| Compound | Space group | System | Method | Refractive index n at 365 nm (below the direct band gap) | Optical birefringence at λ = 365 nm (provided ħω is below the direct bandgap) |
|---|---|---|---|---|---|
| Na₃PSe₂S₂ | P2₁2₁2 | gap: G0W0, wavelength: 365, thickness: 500 | r²SCAN with independent particles and G0W0's gap, at 365 nm | 2.21 | 0.030 |